| Compound | Space group | System | Method | Remark | Result |
|---|---|---|---|---|---|
| Cs4P2Se9 | C2/c | - | r2SCAN+rVV10 | - | volume 34.6 Å^3/atom |
| RbAuS | Cmcm | - | HSE06 hybrid DFT | - | calculated smallest direct band-gap energy Eg,dir 3.15 eV |
| Sc2Si | Pnma | - | PBEsol, quasi-harmonic to first order | relaxed again to an a axis 16% shorter than its try's | average linear thermal expansion coefficient at room temperature (PBEsol) 10.4 ppm/K; average linear thermal expansion coefficient from 300 to 1000 K calculated with PBEsol 11.2 ppm/K; Grüneisen γ (PBEsol, 300 K) 1.26; isochoric thermal pressure coefficient at room temperature calculated with the PBEsol functional 2.54 MPa/K |
| LaPt4Ge12 | Im-3 | - | r2SCAN meta-GGA | - | K0 118 GPa |
| Er2Ni2Sn | P4/mbm | - | isotropic Eliashberg theory in r2SCAN | - | superconducting critical temperature Tc (isotropic Migdal–Eliashberg, r2SCAN) 0.2 K |
| LiTi3O6 | C2/c | (421) surface | r2SCAN meta-GGA | - | E_surf 0.88 J m-2 |
| RbIrS2 | R-3m | - | HSE06 hybrid DFT | - | calculated Eg 2.29 eV |
| Gd3AlO | Pm-3m | - | Boltzmann equation in the hybrid HSE06 | without scattering by electrons or spins, k-mesh untested; metallic, and in good metals electrons carry most of the heat; the lattice part leaves out scattering by electrons, so may be too high | max-to-min anisotropy ratio of the phonon thermal conductivity at room temperature from HSE06 BTE calculations 1.00; lattice thermal conductivity along the least conductive direction at room temperature (BTE, HSE06) 7.32 W/(m·K); HSE06 lattice thermal conductivity κ_lat at room temperature, averaged over x, y and z 7.32 W/(m·K) |